Computed values

[ωB97X-D3(BJ)] gaseous Cr(CO)5(NCMe), name: (acetonitrile)pentacarbonylchromium: ∠(C–Cr–N)_max = 180 °